Q: What does RPBE give for Co substituting for Si at the coincidence interface of B20 CoSi(001) with bcc Ta(110) (one antisite atom per 1.15 nm², matched at 6:15 surface cells, rotated by 1°, Ta strained by 2.7% and -3.2%) (remark: not checked against measurements; an idealized interface, with no sites tried inside the Ta; a lower structure may exist; the interface was relaxed in a higher electronic state)?
A: The minimum segregation energy over all sites, relative to a substitutional site in bulk CoSi (negative if bound) is -0.99 eV.

Q: What does HSE06 give for an interstitial Nb atom in Si-I (net spin moment: 2 μB for charge +1, 1 μB for charge 0)?
A: The trap level Et − Ev (0/+) is 0.59 eV and the trap depth Ec − Et (0/+) is 0.55 eV.
Experimentally, Si (Fd-3m) has a defect level above the valence band of 0.62 eV (for Nb, donor, interstitial) and a defect level below the conduction band of 0.62 eV (single crystal, for Nb, donor, interstitial, DLTS).